Q: What does PBE+D3(BJ) give for a freestanding sheet of rhombohedral BiSbSTe<sub>2</sub> (R3m, #160) (3 layers) (remark: doubtful)?
A: The electron affinity is 5.39 eV.

Q: What does GGA-PBEsol give for the (110) surface of tetragonal Al<sub>2</sub>MnCu (P4/mmm, #123) (4.0 Å film)?
A: The net magnetization is 0.83 Bohr magnetons per atom.

Task: estimate the GGA-PBEsol result for tetragonal Si<sub>3</sub>C (P-4m2, #115).
Answer: N(E) within ~0.4 eV of E<sub>F</sub> 0.123 states/eV per atom

Task: estimate the GGA-PBEsol result for the (001) surface of rutile GeO2 (P42/mnm) (7.2 Å film).
Answer: average nearest-neighbour interatomic distance 1.841 Å and geometric slab thickness excluding atomic radii 6.124 Å

Q: What does HSE06@PBE give for a (110) surface slab of ZnSe (about 12 Å thick)?
A: The electron affinity is 3.60 eV.

Q: What does PW91 give for the (100) surface of tetragonal LaTi<sub>2</sub>TaO<sub>8</sub> (I-4m2, #119) (10.6 Å film) (remark: doubtful: it includes the strain energy of another functional's geometry)?
A: The specific surface energy is 0.22 J/m^2.

Task: estimate the GGA-PBEsol result for the (10-10) surface of wurtzite HgTe (4.0 Å film).
Answer: ionization potential 5.03 eV
Experimentally, HgTe (F-43m) has an ionisation energy of 5.5 eV (photoelectric threshold).

Q: What does MACE-MPA-0 (machine-learned potential) give for a neutral O-site vacancy (VO) (site 1 of 4) in SrCaC2O6 (Pmc21) (vs. pure elements, 40 atoms/cell)?
A: The E<sub>form</sub> is 5.06 eV.